Computed values

Within HSEsol, the (11-20) face of magnesium cyanamide (P63/mmc) (8.1 Å slab) is found to have a theoretical smallest valence-to-conduction band gap at the same k-point of 4.359 eV. The (100) face of calcium nitride (C2/m) (12.1 Å slab) was studied in PBEsol, where its theoretical smallest valence-to-conduction band gap at the same k-point equals 0.576 eV. In the lab, bulk Ca3N2 (α, anti-bixbyite, Ia-3) shows a band gap of 1.55 eV. The (100) face of Cs2Rb2OAt2 (I4/mmm) (11.3 Å slab) was studied in HSE06, where its theoretical smallest valence-to-conduction band gap at the same k-point equals 1.953 eV. KICl2 (C2/c) was studied in sX-LDA, where its theoretical smallest valence-to-conduction band gap at the same k-point equals 2.980 eV.